Calculated properties

Calculations on an O atom (bonded to 3 In and 1 Zn; 3.27 Å from the defect) at an O vacancy holding two H (charge +2; as one H on metal and a hydroxyl; the missing O was bonded to 2 In, 1 Ga and 1 Zn; nearest metals In at 2.1 Å, Zn at 2.2 Å, In at 2.2 Å, Ga at 2.4 Å and Ga at 3.7 Å) in a-InGaZnO (In:Ga:Zn = 10:1:1) with r²SCAN (remark: not checked against measurements; a learned potential made the glass; without the cell's charged background, about 0.2 eV higher per unit of positive charge; with the core hole its sign may differ) yield an initial-state ΔBE(O 1s) vs. the O mean in the defect-free film of 0.03 eV and an O 1s binding energy shift in the initial-state approximation, relative to the same atom without the defect of 0.01 eV.
Calculations on regular O site near the interface between amorphous InGa3Zn2O8 and amorphous Al2O3 on top of it (0.4 Å into the amorphous Al2O3 from interface 2, total charge +1, reaction: O-H → H on another O, sought towards the channel's middle) with r²SCAN (remark: one path at one site in one model; the start is hardly a minimum; not checked against measurements) yield a forward activation energy of 0.00 eV and a reaction energy, ΔE of -0.90 eV.
With r²SCAN, we obtain for an O atom (bonded to 3 Ga; 3.14 Å from the defect) at an O vacancy holding one H (charge -1; as H on metal; the missing O was bonded to 3 Ga; nearest metals Ga at 2.1 Å, Ga at 2.2 Å, Ga at 2.3 Å, Ga at 3.1 Å and Ga at 3.7 Å) in a-In-Ga-O (cation ratio In:Ga = 1:5) (remark: such values missed their lab check; a learned potential made the glass; metals trap two of the electrons, and in HSE06 such forms are almost never as stable as charge +1; includes a lasting rearrangement of the glass) a ¹⁷O quadrupolar coupling constant C_Q of 4.58 MHz and an asymmetry parameter of the nuclear quadrupole interaction of 0.76.
With r2SCAN on r2SCAN+rVV10 geometries, we obtain for a free-standing (100) film of 8 cation layers cut from tetragonal (P42/nmc) Hf0.5Zr0.5O2 (indexed on a 3.6 × 3.6 × 5.2 Å cell, Hf and Zr in alternate planes, with 3 × (O replaced by NH) on each face per 37 Å² cell) (remark: not checked against measurements; it may have no barrier to the lower form; rough, as the bare film leaves this phase; only metastable) a total-energy change per substitution of NH for O on the bare film, with uptake of NH3 and release of H2O (negative when energetically favoured) of 1.164 eV.